aqueous Si–O cleavage of SiF3-OH by the H3PO4/H3O⁺ pair (reactants plus 3 explicit H2O, preformed etchant complex conc. 1 M, associative mechanism) was studied in LC-ωPBE-D3(BJ)/SMD//B3LYP-D4 (remark: this method missed its lab check), where its largest free energy barrier at 25 °C measured from the reactants or any preceding minimum equals 59.4 kJ/mol and its decadic logarithm of the Eyring–Polanyi rate per bond in s⁻¹ at 25 °C with the pre-formed etchant complex at 1 mol dm⁻³ equals 2.4.
the SiH2I2* → SiH2I* + I* step on Si-terminated NbSi2(10-12) at a CH3O precoverage of 7.8 nm⁻² (1.53 nm² surface supercell) was studied in harmonic transition-state theory on rev-vdW-DF2 (remark: this method missed its lab check on clean surfaces' barriers; the surface itself rearranges; it may split as it lands; the saddle has no imaginary mode on a rigid slab; the layer rearranges into a higher form than its reference, and a lower one may exist), where its log10 k_fwd (s⁻¹) at 200 °C equals -19.2, its log10 k_fwd (s⁻¹) at 300 °C equals -13.9 and its log10 k_fwd (s⁻¹) at 400 °C equals -10.2.
the reaction EtCpH* → (EtCp)* + H* on Si-terminated NiSi2(111) precovered with 13.0 Si per nm² (1.15 nm² cell, EtCpH: 1-ethylcyclopentadiene) was studied in harmonic transition-state theory on rev-vdW-DF2 (remark: this method missed its lab check on clean surfaces' barriers; the surface itself rearranges; the layer rearranges into a higher form than its reference, and a lower one may exist; the barrier may be too high, as the path starts above the reactants' lowest state), where its log10 of the reverse rate constant in s⁻¹ at 300 °C, per site at unit coverages equals 4.6.
Within hybrid DFT (HSE06), Ga on Al's site next to a vacancy of O in alpha-Al2O3 (R-3c) (charge -1, spin 1/2, about C1 symmetry, nucleus: O with 4 Al at 1.83 to 2.00 Å, 2.9 Å from the atom with the most spin) is found to have a l = 1 component of the spin population in the atom's PAW sphere of 0.017 electrons.
Within RPBE//r2SCAN+rVV10, the reaction WF5* → WF4* + F* (further dissociation; following WF6 → WF5* + F*; the grafted W is bonded to two O of the surface) on bare monoclinic HfO2(-111) (1.31 nm² cell) (remark: not checked against measurements) is found to have a reaction energy, E(products) − E(reactants) of -1.20 eV and a reaction energy into the product at the optimal site identified of -1.91 eV.
Within DFT (r2SCAN), zinc telluride (ZnTe) (F-43m) (tensile axis ∥ [111], all other σ_ij = 0) (remark: this method missed its lab check) is found to have an ideal tensile strength (first maximum of the true stress) of 7.71 GPa and a normalised ideal strength σ_id/E of 0.093.
diffusion of the interstitial H along the Σ11 (113)[1-10] symmetric tilt grain boundary in L12 Al3Sc was studied in DFT (r2SCAN) (remark: not checked against measurements), where its energy of the defect at the boundary minus that of the same defect in bulk Al3Sc equals -0.81 eV.
B-doped diamond (Fd-3m) with [B] = 1.4×10²¹ cm⁻³ (0.781 at.% on C sites) (neutral dopants in a periodic supercell, undoped r2SCAN lattice parameters) was studied in DFT (r2SCAN) (remark: the same calculation in HSE06 missed its lab check), where its SOC-induced change in optical effective mass (undoped host, rigid bands, same hole concentration) equals 0.0 %.
A substitutional lithium impurity at the scandium site (Li_{Sc}) in cubic scandium oxide (Ia-3) (substitutional site 8a, coordination number 6 with O ligands, mean bond length at the site 2.12 Å) was studied in DD-RSH-CAM, where its d_NN(Li–O) at q = -2 equals 2.21 Å and its lithium displacement from the lattice site in the -2 charge state equals 0.04 Å.
An O atom (bonded to 1 In and 2 Ga; 3.43 Å from the defect) at an O vacancy (charge +2; the missing O was bonded to 1 In and 2 Ga; nearest metals Ga at 1.7 Å, Ga at 1.8 Å, In at 2.1 Å, Ga at 2.9 Å and Ga at 3.2 Å) in amorphous ternary oxide containing indium and gallium in a mole ratio of 1 to 1 was studied in DFT (r2SCAN) (remark: such values missed their lab check; a learned potential made the glass; includes a lasting rearrangement of the glass), where its C_Q(¹⁷O) equals 5.96 MHz and its EFG asymmetry parameter η equals 0.39.
Within B3LYP-D4/C-PCM, the first transition state in the aqueous cleavage of the Ge-O bond of Ge(OH)3-OSiH3 (a cluster model of SiGe's oxide) by OH⁻ (1 further explicit water, etchant at 1 mol/L, associative path; at this point: Ge-O forms and 2 H transfers) is found to have an interatomic distance r(Ge-O) for the bond to the departing group of 1.809 Å, an imaginary frequency magnitude of 144 cm-1, a r(Ge–O, forming) of 2.412 Å and an angle between the forming bond and the leaving-group bond of 175 °.
SiHMe3 adsorbed on bare wurtzite ZnO(10-10) (coverage 0.75 per nm², intact) was studied in r2SCAN+rVV10 (remark: at best metastable, as a reacted form is lower in r2SCAN+rVV10), where its sum of the net atomic Bader charges over the adsorbate equals 0.10 e and its vacuum-level change caused by the adsorbate equals -0.72 eV.
Within DFT (r2SCAN), an O atom (bonded to 3 In and 1 Ga; 3.09 Å from the defect) at an O vacancy with one H 3.6 Å away (charge -1; as H on metal; the missing O was bonded to 3 In and 1 Ga; the metals nearest to the vacant site are Ga at 1.3 Å, In at 1.7 Å, In at 2.6 Å, In at 2.6 Å and In at 3.7 Å) in amorphous ternary oxide containing indium and gallium in a mole ratio of 3 to 1 (remark: such values missed their lab check; a learned potential made the glass; metals trap two of the electrons, and in HSE06 such forms are almost never as stable as charge +1) is found to have a C_Q(¹⁷O) of -2.71 MHz and an EFG asymmetry parameter η of 0.37.
A substitutional carbon impurity at the oxygen site neighboring a substitutional gallium impurity at the indium site (C_{O}–Ga_{In}) in bixbyite indium oxide (charge +2, C1 symmetry, atom: the defect's C, with 2 O and 1 Ga as neighbours) was studied in DFT (r2SCAN), where its Einstein frequency along the stiffest axis (all other atoms fixed) equals 1199 cm-1, its single-atom vibrational frequency along the axis of intermediate stiffness with all other atoms frozen equals 1161 cm-1 and its Einstein-oscillator wavenumber ν̃_E for one atom vibrating along its axis of smallest force constant in an otherwise rigid lattice equals 449 cm-1.
Interstitial O in wurtzite GaN (P63mc) (charge -2, C3v symmetry, local vibrational mode: the 2nd highest of 3 found about its light atoms, in a phonon gap) was studied in RPBE at r2SCAN's lattice (remark: its lab check passed, but had no case like this), where its ω_harm equals 416 cm-1.
Within DFT (PBEsol), H diffusion along the Σ11 (332)[1-10] symmetric tilt grain boundary in bcc Mo (remark: the same calculation in r2SCAN missed its lab check) is found to have an energy barrier for interstitial hydrogen migration parallel to [1-10] of 0.81 eV and an energy barrier for interstitial hydrogen migration parallel to [11-3] of 0.31 eV.
An O atom (bonded to 4 Zn; 2.67 Å from the defect) at interstitial H (charge -1; as H on metal; nearest metals Zn at 1.7 Å, Zn at 1.8 Å, Zn at 1.9 Å, Ga at 3.5 Å and In at 3.5 Å) in amorphous phase of In-Ga-Zn-O with 2:1:3 cation stoichiometry was studied in LAK on r2SCAN geometries (remark: such values missed their lab check; a learned potential made the glass; usually not the lowest form at this charge; includes a lasting rearrangement of the glass; the sign means little, as η is near 1), where its C_Q(¹⁷O) equals 1.95 MHz.
A Zn atom (bonded to 4 O; 2.28 Å from the defect) at an O vacancy holding two H (charge +2; as one H on metal and a hydroxyl; the missing O was bonded to 2 Ga and 1 Zn; nearest metals Ga at 1.7 Å, Ga at 1.9 Å, Zn at 2.3 Å, Zn at 2.7 Å and Ga at 3.4 Å) in amorphous ternary oxide containing gallium and zinc in a mole ratio of 1 to 1 was studied in DFT (r2SCAN) (remark: not checked against measurements; a learned potential made the glass; without the cell's charged background, about 0.2 eV higher per unit of positive charge; with the core hole its sign may differ), where its initial-state Zn 1s core-level binding energy shift relative to the Zn average in the defect-free film equals 0.66 eV and its Zn 1s binding energy shift without final-state effects, relative to the same atom in the absence of the defect equals 0.39 eV.
Chromium at an interstitial site (Cr_{i}) in tantalum (Ta) (Im-3m) was studied in optB86b-vdW on r2SCAN geometries (remark: not checked against measurements), where its E_sol(Cr) vs. bulk Cr equals 3.69 eV.
Within hybrid DFT (HSE06), a threefold-coordinated As bonded to two N and one O, in place of a Si dangling bond, near the Si4O5N2/Si(001) interface (distance from interface 1 into the amorphous Si4O5N2: 1.9 Å) (remark: one site in one model; shallow levels aren't counted) is found to have a charge state stable for all Fermi levels in the Si band gap of 0.00 e.
Within PBE0-D3(BJ)/SMD//B3LYP-D4, the aqueous cleavage of the Si-O bond of Si(OH)3-OGe(OH)3 (a cluster model of SiGe's oxide) by HF with H3PO4 (reactants plus 3 explicit H2O, preformed etchant complex conc. 1 M, associative mechanism) (remark: this method missed its lab check) is found to have a largest free energy barrier at 25 °C measured from the reactants or any preceding minimum of 53.1 kJ/mol and a decadic logarithm of the Eyring–Polanyi rate per bond in s⁻¹ at 25 °C with the pre-formed etchant complex at 1 mol dm⁻³ of 3.5.
Within RPBE ΔSCF on r2SCAN+rVV10 geometries, a surface Pt atom (bonded to 9 Pt, and to Xe of the adsorbate; level with the adsorbate-free surface's top heavy atom) beside reacted XeF2 (split into Xe (on Pt) and 2 × F (on Pt)) on bare Pt(111) surface (at a coverage of 0.94/nm²) (remark: its lab check passed, but had no case like this; other products may be lower) is found to have a Pt 4f7/2 BE (vs. E_F, one-point calibration to experiment) of 70.72 eV and a Pt 4f7/2 BE shift from the substrate signal of -0.34 eV.
A substitutional nitrogen impurity at the oxygen site (N_{O}) in C-type yttrium oxide (spin magnetic moments of 1 and 0 μB in charge states +2 and +1, respectively) was studied in DFT (r2SCAN) (remark: one charge is never the lowest (negative U); the spin is unsure; the host also self-traps holes; such barriers missed their lab check, and real ones can be far lower), where its classical barrier for hole capture at charge state +1 (configuration-coordinate diagram) equals 0.00 eV and its nonradiative hole capture barrier in the Marcus approximation, charge state +1 before capture equals 0.00 eV.
Si-C bond rupture in the Si(OH)3-C6H5 model cluster by OH⁻(aq), representing a pristine or plasma-processed low-k film (3 additional explicit H₂O, etchant at 1 mol L⁻¹, associative reaction path) was studied in PBE0-D3(BJ)/SMD//B3LYP-D4 (remark: this method missed its lab check; B3LYP-D4 and ωB97M-V disagree, so the saddle may be misplaced), where its largest free energy barrier at 25 °C measured from the reactants or any preceding minimum equals 121.3 kJ/mol and its log₁₀(k_TST/s⁻¹) per bond (25 °C, [etchant] = 1 M) equals -8.5.
the wet-etch reaction in which aqueous OH⁻ breaks the Si-Si bond of silicon modeled as a Si(SiH3)F2-SiH3 cluster (no extra explicit waters, [etchant] = 1 mol/L, by an associative mechanism) was studied in PBE0-D3(BJ)/SMD//B3LYP-D4 (remark: this method missed its lab check; no saddle was found, so a constrained structure stands in for it; with so few waters the separated reactants lie too high, so the etchant seems too reactive), where its relative Gibbs energy of TS1 (Si-O formation, 25 °C, separated reactants taken as zero) equals 20.8 kJ/mol.
A Zn atom (bonded to 3 O and 1 H; to 4 O without the defect; 1.90 Å from the defect) at interstitial H (charge -1; as H on metal; nearest metals Ga at 1.6 Å, Zn at 1.9 Å, Ga at 3.0 Å, Ga at 3.3 Å and Ga at 3.6 Å) in amorphous ternary oxide containing gallium and zinc in a mole ratio of 2 to 1 was studied in HSE06 on r2SCAN geometries (remark: such values missed their lab check; a learned potential made the glass; usually not the lowest form at this charge; includes a lasting rearrangement of the glass), where its electric quadrupole interaction constant C_Q(⁶⁷Zn) equals 35.5 MHz.
Within hybrid DFT (HSE06), a substitutional beryllium impurity at the silicon site neighboring a substitutional titanium impurity at the silicon site (Be_{Si}–Ti_{Si}) in 4H-silicon carbide (4H polytype, charge -1, spin 1/2, on the hexagonal site of Si and the quasi-cubic site of Si, about C1 symmetry, nucleus: Ti with 4 C at 1.95 to 2.06 Å, part of the defect, 4.42 Å from the atom with the most spin) is found to have a Voronoi atomic spin population ρ of 0.014 electrons, a l = 1 component of the spin population in the atom's PAW sphere of 0.001 electrons and a d-orbital spin population in the atom's PAW sphere of 0.013 electrons.
Within DFT (r2SCAN), a free-standing (001) slab, 2.98 nm thick, of titanium disilicide (TiSi2) (Fddd) (a < b < c setting, 14 atomic planes, ordered N adatoms on the top face, coverage 5.1 nm⁻²) (remark: not checked against measurements; magnetic here, unlike the bulk, perhaps spuriously) is found to have an adsorption energy per N atom relative to ½ N2 (negative = bound, no ZPE) of -1.56 eV.
Within DFT (r2SCAN), a substitutional germanium impurity at the aluminum site neighboring a substitutional oxygen impurity at the nitrogen site (Ge_{Al}–O_{N}) in aluminum nitride (AlN) (in the q = -2 charge state) is found to have a 2-atom average of the Al net atomic charge (Bader) at 2.3 Å from the defect center of 2.42 e, a QTAIM charge of a single Al atom 2.4 Å away from the defect centre of 2.43 e, a 2-atom average of the N net atomic charge (Bader) at 2.7 Å from the defect center of -2.23 e, a QTAIM charge of a single N atom 3.2 Å away from the defect centre of -2.38 e, a 2-atom average of the N net atomic charge (Bader) at 3.7 Å from the defect center of -2.42 e and a 2-atom average of the Al net atomic charge (Bader) at 3.8 Å from the defect center of 2.41 e.
the second transition state of Si-O bond rupture in the wet etching of SiO2 by aqueous OH⁻ (cluster model Si(OSiH3)(OH)2-OSiH3) (4 further explicit waters, etchant at 1 mol/L, associative path; at this point: Si-O breaks) was studied in ωB97M-V/SMD//B3LYP-D4, where its Si–O(leaving group) Wiberg bond index equals 0.24, its IAO atomic charge at the Si centre equals 1.87 e and its q_IAO(leaving O) equals -1.04 e.
Within DFT (r2SCAN), a Ga atom (bonded to 4 O; 3.90 Å from the defect) at interstitial H (charge -1; as H on metal; nearest metals Ga at 1.7 Å, Zn at 1.8 Å, Ga at 2.7 Å, Ga at 3.1 Å and In at 3.2 Å) in amorphous In-Ga-Zn oxide (In:Ga:Zn = 2:3:1) (remark: not checked against measurements; a learned potential made the glass; usually not the lowest form at this charge; without the cell's charged background, about 0.2 eV higher per unit of positive charge; with the core hole its sign may differ) is found to have an initial-state Ga 1s core-level binding energy shift relative to the Ga average in the defect-free film of 0.17 eV and a Ga 1s binding energy shift without final-state effects, relative to the same atom in the absence of the defect of -0.06 eV.
Within r2SCAN+rVV10, a self-supporting (101)-cut sheet of tetragonal anatase (I41/amd) TiO2 made up of 6 layers of cations (2×1 cell, bare, 1 La_Ti + 1 H_i per 39 Å² cell, dopants in the second cation layer) (remark: not checked against measurements) is found to have a mean Δ bond vector, doped vs undoped, in cation layer 1 from the dopant-side face of 0.18 Å, a mean Δ bond vector, doped vs undoped, in cation layer 2 from the dopant-side face of 0.45 Å, a mean Δ bond vector, doped vs undoped, in cation layer 3 from the dopant-side face of 0.12 Å, a mean Δ bond vector, doped vs undoped, in cation layer 4 from the dopant-side face of 0.05 Å, a mean Δ bond vector, doped vs undoped, in cation layer 5 from the dopant-side face of 0.02 Å and a mean Δ bond vector, doped vs undoped, in cation layer 6 from the dopant-side face of 0.01 Å.